First-principles data

crystal, system, functional, remark, result
amorphous InGaZnO4 (a-InGaZnO4), "O atom (bonded to 2 In, 1 Ga and 1 Zn at 1.81 to 2.30 Å), defect-free quenched configuration #8", r²SCAN, "such values missed their lab check; a learned potential made the glass; the sign means little, as η is near 1", oxygen-17 quadrupolar coupling C_Q -3.13 MHz; asymmetry parameter η of the electric field gradient tensor 0.92
the transition state of the gas-phase reaction Hf(CH3)2Cp2 + Si(OH)(NH2)3 → Hf(OSi(NH2)3)(CH3)Cp2 + CH4, singlet path; second reactant: a molecular model of a silanol on nitride; surface modeled: silicon nitride, ωB97X-D3(BJ), -, forming H–C bond length 1.51 Å; BO_Mayer(H–C) of the forming bond 0.34